At the HSE12s level, Ca2YAu3 (Cmmm) shows an electronic density of states near the Fermi level (within about 0.4 eV) of 0.530 states/eV per atom.

According to DFT (LDA), ordered GaSe0.375S0.625 (P3m1, No. 156) has a computed widest gap in the density of states around E_F of 1.149 eV and a computed E_gap (HOMO-LUMO) of 1.149 eV.

According to DFT (LDA), Ti substituting for In (next to 3 As and 1 P) in In4Ga3P3As4 (Cm) (1 in 12) (remark: doubtful: the moment doesn't fit the electron count, so bands are partly filled on this k-mesh) has a total spin magnetic moment of the cell of 0.774 Bohr magnetons and a maximum local spin moment of 0.731 Bohr magnetons.

At the r2SCAN+SOC level, the (100) surface of LaRhPdGa2 intermetallic (P4/nmm, No. 129) (thickness t = 4.3 Å) shows a work function φ of 2.7 eV.

At the DFT (r2SCAN) level, Na2Sc2Ti3SnO12 (R3, No. 146) shows a volume of 11 Å3/atom.

According to DFT (LDA), substitutional Ga on the Zn site (Ga_Zn) in Rb2ZnAsH (P21/m, No. 11) (1 in every 6 substituted) (remark: doubtful: it includes the strain energy of another functional's geometry) has a substitution energy of 0.4 eV.

According to DFT (LDA), the scandium chromium arsenide ScCrAs2 (R-3m, No. 166) has a magnetization M of 0.7 μ_B/atom.

According to DFT (r2SCAN), Ti2VPtN (Cmmm) has a cell parameter a of 5.834 Å, a length of lattice vector b of 5.836 Å, a lattice parameter c of 3.843 Å, a mass density of 9.029 g cm⁻³, a mean distance to the closest neighbouring atom of 2.158 Å and an average nearest-neighbor distance around V (CN = 2) of 1.922 Å.

At the MACE-MPA-0+D3(BJ) (machine-learned potential) level, substitutional S on the P site (S_P) (site 2 of 3) in In4Al2P3As3 (Pmm2, No. 25) (1 in every 6 substituted) shows a substitution energy of -0.4 eV.

According to PET-MAD-S 1.6 (machine-learned potential), substitutional Si on the Al site (Si_Al) (site 1 of 5) in NiAg4Al5 intermetallic (Pm, No. 6) (1 in every 20 substituted) has a substitution energy of 0.9 eV.

At the DFT-PBEsol level, the (100) surface of KNaCdSnS4 (I-4, No. 82) (thickness t = 17.4 Å) shows an E_vac − E_VBM of 6.1 eV.

According to HSEsol, Pd6Pt2Zn3Cd intermetallic (I4mm, No. 107) has an electronic density of states near the Fermi level (within about 0.4 eV) of 0.374 states/eV per atom.

According to SevenNet-0 (machine-learned potential), the magnesium hafnium titanium oxide Mg2HfTi3O10 (Cm, No. 8) has a Voigt–Reuss–Hill shear modulus of 61.55 GPa, an E_VRH of 162.7 GPa, a highest Gamma-point phonon wavenumber of the calculated cell of 733.0 1/cm, a mixing energy relative to MgTi2O5 and MgHf2O5 in the Cmcm structure of 12.40 meV/atom, a Poisson's ratio (Voigt–Reuss–Hill average) of 0.322 and a polycrystalline longitudinal elastic wave velocity v_l of 7.188 km/s.

According to DFT (LDA), substitutional Si on the P site (Si_P) (site 1 of 6) in indium gallium phosphide In2GaP3 (Cm, No. 8) (x_Si = 8.33%) has a computed widest gap in the density of states around E_F of 0.612 eV and a computed E_gap (HOMO-LUMO) of 0.000 eV.

According to DFT-PBEsol, the (110) surface of MgZr3Co2 (P4/mmm) (4.3 Å film) has a mean distance to the closest neighbouring atom of 2.523 Å, a film thickness measured between the outermost atomic centers of 2.429 Å and a shortest interatomic distance of 2.412 Å.

At the r2SCAN+rVV10 level, a neutral vacancy on the Co sublattice (V_Co) in Ta2CoAl3 intermetallic (P63/mmc, No. 194) (36-atom simulation cell) shows an electronic density of states near the Fermi level (within about 0.4 eV) of 0.671 states/eV per atom.

According to DFT (r2SCAN), a neutral S vacancy (site 1 of 3) in K2Sn2S5 (C2/c) (36-atom cell, from the pure elements) has an energy of formation of 2.1 eV.

According to hybrid DFT (HSE06), the (001) surface of B1 plutonium monoantimonide (thickness t = 6.2 Å) has a work function φ of 4.4 eV.

At the r2SCAN+SOC level, the (11-20) surface of Ac2S2Te (P-3m1, No. 164) (thickness t = 9.7 Å) shows an E_vac − E_VBM of 4.5 eV.

At the HSEsol level, the (110) surface of Ti2Al3 (P4/m) (17.7 Å film) (remark: doubtful: it includes the strain energy of another functional's geometry) shows a surface energy per unit area of 2.6 J m⁻².

At the DFT-PBEsol level, the (100) surface of LaHS2 (P21/m, No. 11) (thickness t = 15.6 Å) shows an E_vac − E_VBM of 5.7 eV.

At the hybrid DFT (HSE06) level, EuHBr (P4/nmm) shows a computed widest gap in the density of states around E_F of 2.036 eV, a computed E_gap (HOMO-LUMO) of 2.036 eV and a maximum local spin moment of 6.716 Bohr magnetons.

According to PET-OMat-S+D3(BJ) (machine-learned potential), Hg2Zn5Cd3S2Te8 (P1) has a polycrystalline transverse sound velocity of 1.725 km/s and a Debye temperature from elastic constants of 187.0 K.

At the r2SCAN-L level, InAl2Ga3Se5S (Cm, No. 8) shows a computed band gap of 1.5 eV.